crystal; space group; case; functional; result
ThO; Fm-3m; compare: mixture; BEEF-vdW; "energy of formation ΔEf at the BEEF-vdW level -2.621 eV/atom; standard deviation σ_BEEF of the formation energy E_f 0.283 eV/atom; spread in the energy relative to the mixture of competing phases 69 meV/atom; fraction of the ensemble in which it is lower in energy than the mixture of competing phases 0.0 %"
CaRh2P2; I4/mmm; compare: structure; BEEF-vdW; "energy of formation ΔEf at the BEEF-vdW level -0.934 eV/atom; standard deviation σ_BEEF of the formation energy E_f 0.105 eV/atom; standard deviation σ of ΔE vs. the lower-energy crystal structure in the trial report 50 meV/atom; ensemble probability of being more stable than the lower-energy structure reported in its trial 41 %"
ZrRu2Zn; Fm-3m; compare: elements; BEEF-vdW; "energy of formation ΔEf at the BEEF-vdW level -0.304 eV/atom; standard deviation σ_BEEF of the formation energy E_f 0.077 eV/atom"
MgInN; P4/nmm; compare: mixture; BEEF-vdW; "energy of formation ΔEf at the BEEF-vdW level -0.340 eV/atom; standard deviation σ_BEEF of the formation energy E_f 0.208 eV/atom; spread in the energy relative to the mixture of competing phases 34 meV/atom; fraction of the ensemble in which it is lower in energy than the mixture of competing phases 21 %"